Computed values

Calculations on Mn3Co3Pt2Ni2 (P4mm) with HSE06 (remark: doubtful: the cell isn't fully relaxed) yield a calculated energy gap of 0.00 eV. With r²SCAN+rVV10, we obtain for Hf8Co4As3P (Cm) a mean density of states in a window of roughly ±0.4 eV centred on EF of 0.624 states/eV per atom. Calculations on MgAu2F12 (P-4m2) (external pressure of 1 GPa) with rev-vdW-DF2 yield a calculated Eg (direct) of 1.234 eV. With MACE-MPA-0 (machine-learned potential), we obtain for Ba3SrPd2O6 (C2) an average volume per atom of 17.6 Å3/atom.